Computed values

SevenNet-0 (machine-learned potential) gives PtNb (Pmma) (remark: without LO-TO splitting) a highest optical phonon frequency at Γ of 185 1/cm.